Computed values

Crystal, Symmetry, Theory, Result
Sr-Mg-Zn-Ga compound SrMgZn2Ga, "I4mm, tetragonal", r²SCAN, unscreened Drude plasma frequency ħω_p 5.47 eV; minimum unscreened plasma energy over polarizations 5.41 eV; energy of the lowest plasmon mode 11.27 eV; LSPR quality factor −ε′/ε″ (λ = 633 nm) 0.35; solar absorptance at zero transmittance 35 %; light transmittance τv of a 10 nm layer 26 %
Sr-Cu-In compound SrCu2In3, "Cmcm, orthorhombic", r²SCAN, unscreened Drude plasma frequency ħω_p 2.90 eV; minimum unscreened plasma energy over polarizations 1.93 eV; energy of the lowest plasmon mode 11.51 eV; LSPR quality factor −ε′/ε″ (λ = 633 nm) 0.05; solar absorptance at zero transmittance 38 %; light transmittance τv of a 10 nm layer 15 %
Ti-Cu-Zn compound Ti4CuZn3, "P4/mmm, tetragonal", r²SCAN, unscreened Drude plasma frequency ħω_p 4.54 eV; minimum unscreened plasma energy over polarizations 3.75 eV; energy of the lowest plasmon mode 15.04 eV; solar absorptance at zero transmittance 43 %; light transmittance τv of a 10 nm layer 27 %; spectral extent of optical hyperbolicity 0.00 eV
Ba2Au6Ge (barium gold germanide), "P-3m1, trigonal", r²SCAN, unscreened Drude plasma frequency ħω_p 4.29 eV; minimum unscreened plasma energy over polarizations 3.81 eV; energy of the lowest plasmon mode 10.50 eV; LSPR quality factor −ε′/ε″ (λ = 633 nm) 0.31; solar absorptance at zero transmittance 39 %; light transmittance τv of a 10 nm layer 29 %
La6Ge3I5, C2/m, r2SCAN+rVV10, unscreened Drude plasma frequency ħω_p 1.76 eV; minimum unscreened plasma energy over polarizations 0.69 eV; energy of the lowest plasmon mode 0.61 eV; onset of interband transitions 0.66 eV; extent of the optically clear region above the plasmon energy 0.04 eV; solar absorptance at zero transmittance 72 %
MoCrGaC, P-6m2, r²SCAN, unscreened Drude plasma frequency ħω_p 3.08 eV; minimum unscreened plasma energy over polarizations 1.72 eV; energy of the lowest plasmon mode 21.59 eV; solar absorptance at zero transmittance 46 %; light transmittance τv of a 10 nm layer 26 %; spectral extent of optical hyperbolicity 0.00 eV
Ta-Nb-Pt compound Ta5Nb2Pt, "C2/m, monoclinic", r²SCAN, unscreened Drude plasma frequency ħω_p 4.46 eV; minimum unscreened plasma energy over polarizations 4.20 eV; energy of the lowest plasmon mode 22.25 eV; LSPR quality factor −ε′/ε″ (λ = 633 nm) 0.36; solar absorptance at zero transmittance 33 %; light transmittance τv of a 10 nm layer 20 %
Ba2SbO2Se2, "I4/mmm, tetragonal", r²SCAN, unscreened Drude plasma frequency ħω_p 2.16 eV; minimum unscreened plasma energy over polarizations 0.39 eV; energy of the lowest plasmon mode 1.06 eV; onset of interband transitions 2.02 eV; extent of the optically clear region above the plasmon energy 0.95 eV; solar absorptance at zero transmittance 75 %
LiEu3O4 (lithium europium oxide), "Pnma, orthorhombic", r²SCAN, unscreened Drude plasma frequency ħω_p 0.47 eV; minimum unscreened plasma energy over polarizations 0.33 eV; energy of the lowest plasmon mode 13.22 eV; solar absorptance at zero transmittance 86 %; light transmittance τv of a 10 nm layer 83 %; spectral extent of optical hyperbolicity 0.00 eV
Ca-Sc-Zn compound Ca4ScZn5, "P4/mmm, tetragonal", r²SCAN, unscreened Drude plasma frequency ħω_p 5.03 eV; minimum unscreened plasma energy over polarizations 4.23 eV; energy of the lowest plasmon mode 11.89 eV; LSPR quality factor −ε′/ε″ (λ = 633 nm) 0.31; solar absorptance at zero transmittance 35 %; light transmittance τv of a 10 nm layer 39 %
U2Ni21B6 (uranium nickel boride), "Fm-3m, cubic", r²SCAN, unscreened Drude plasma frequency ħω_p 2.40 eV; LSPR quality factor −ε′/ε″ (λ = 633 nm) 0.09; solar absorptance at zero transmittance 39 %; light transmittance τv of a 10 nm layer 19 %; absorptive part ε2 of the interband dielectric function averaged from 800 to 2500 nm 52
Y2Ga3Ge (yttrium gallium germanide), "Pmm2, orthorhombic", r²SCAN, unscreened Drude plasma frequency ħω_p 4.12 eV; minimum unscreened plasma energy over polarizations 3.66 eV; energy of the lowest plasmon mode 14.55 eV; solar absorptance at zero transmittance 46 %; light transmittance τv of a 10 nm layer 18 %; spectral extent of optical hyperbolicity 0.00 eV
Pt-Cu-Zn compound PtCu15Zn4, "P4/mmm, tetragonal", r²SCAN, unscreened Drude plasma frequency ħω_p 7.02 eV; minimum unscreened plasma energy over polarizations 6.46 eV; energy of the lowest plasmon mode 10.30 eV; LSPR quality factor −ε′/ε″ (λ = 633 nm) 1.8; solar absorptance at zero transmittance 20 %; light transmittance τv of a 10 nm layer 39 %
Nb-Zn-Al compound NbZnAl, "Amm2, orthorhombic", r²SCAN, unscreened Drude plasma frequency ħω_p 2.64 eV; minimum unscreened plasma energy over polarizations 2.31 eV; energy of the lowest plasmon mode 17.29 eV; solar absorptance at zero transmittance 44 %; light transmittance τv of a 10 nm layer 19 %; spectral extent of optical hyperbolicity 0.00 eV
Ba-Mg-In compound Ba2Mg3In, "R-3m, rhombohedral", r²SCAN, unscreened Drude plasma frequency ħω_p 3.42 eV; minimum unscreened plasma energy over polarizations 3.25 eV; energy of the lowest plasmon mode 9.23 eV; LSPR quality factor −ε′/ε″ (λ = 633 nm) 0.49; solar absorptance at zero transmittance 36 %; light transmittance τv of a 10 nm layer 37 %
Sc-Mn-Rh compound ScMn3Rh4, "Im-3m, cubic", r²SCAN, unscreened Drude plasma frequency ħω_p 5.08 eV; energy of the lowest plasmon mode 9.62 eV; LSPR quality factor −ε′/ε″ (λ = 633 nm) 0.20; solar absorptance at zero transmittance 42 %; light transmittance τv of a 10 nm layer 30 %; absorptive part ε2 of the interband dielectric function averaged from 800 to 2500 nm 26
Li2Ca7TlN2, Cmmm, r²SCAN, unscreened Drude plasma frequency ħω_p 3.18 eV; minimum unscreened plasma energy over polarizations 1.18 eV; energy of the lowest plasmon mode 6.11 eV; solar absorptance at zero transmittance 52 %; light transmittance τv of a 10 nm layer 61 %; spectral extent of optical hyperbolicity 0.02 eV
Hf-Ti-Ir-Pd compound HfTiIrPd, "F-43m, cubic", r²SCAN, unscreened Drude plasma frequency ħω_p 4.62 eV; energy of the lowest plasmon mode 13.17 eV; LSPR quality factor −ε′/ε″ (λ = 633 nm) 0.41; solar absorptance at zero transmittance 41 %; light transmittance τv of a 10 nm layer 46 %; absorptive part ε2 of the interband dielectric function averaged from 800 to 2500 nm 44
Pd3ZnB (palladium zinc boride), "Cmmm, orthorhombic", r²SCAN, unscreened Drude plasma frequency ħω_p 4.64 eV; minimum unscreened plasma energy over polarizations 4.26 eV; LSPR quality factor −ε′/ε″ (λ = 633 nm) 0.00; solar absorptance at zero transmittance 43 %; light transmittance τv of a 10 nm layer 25 %; spectral extent of optical hyperbolicity 0.00 eV
Sc-Hf-Zn-Ga compound ScHfZnGa, "F-43m, cubic", r²SCAN, unscreened Drude plasma frequency ħω_p 3.02 eV; energy of the lowest plasmon mode 14.76 eV; LSPR quality factor −ε′/ε″ (λ = 633 nm) 0.08; solar absorptance at zero transmittance 43 %; light transmittance τv of a 10 nm layer 22 %; absorptive part ε2 of the interband dielectric function averaged from 800 to 2500 nm 33
Pu-Ni-Cd compound PuNi4Cd, "F-43m, cubic", r²SCAN, unscreened Drude plasma frequency ħω_p 2.16 eV; energy of the lowest plasmon mode 9.60 eV; LSPR quality factor −ε′/ε″ (λ = 633 nm) 0.16; solar absorptance at zero transmittance 40 %; light transmittance τv of a 10 nm layer 24 %; absorptive part ε2 of the interband dielectric function averaged from 800 to 2500 nm 50
Y-Mg-Pt compound YMgPt, "Pnma, orthorhombic", r²SCAN, unscreened Drude plasma frequency ħω_p 3.69 eV; minimum unscreened plasma energy over polarizations 2.84 eV; energy of the lowest plasmon mode 12.60 eV; LSPR quality factor −ε′/ε″ (λ = 633 nm) 0.37; solar absorptance at zero transmittance 38 %; light transmittance τv of a 10 nm layer 28 %
V4SnC2Sb, "P-6m2, hexagonal", r²SCAN, unscreened Drude plasma frequency ħω_p 4.09 eV; minimum unscreened plasma energy over polarizations 2.92 eV; energy of the lowest plasmon mode 17.55 eV; LSPR quality factor −ε′/ε″ (λ = 633 nm) 0.08; solar absorptance at zero transmittance 41 %; light transmittance τv of a 10 nm layer 29 %
La-Pt-Cu-Au compound La2PtCuAu, "P21/m, monoclinic", r²SCAN, unscreened Drude plasma frequency ħω_p 3.04 eV; minimum unscreened plasma energy over polarizations 2.57 eV; energy of the lowest plasmon mode 11.99 eV; LSPR quality factor −ε′/ε″ (λ = 633 nm) 0.20; solar absorptance at zero transmittance 42 %; light transmittance τv of a 10 nm layer 34 %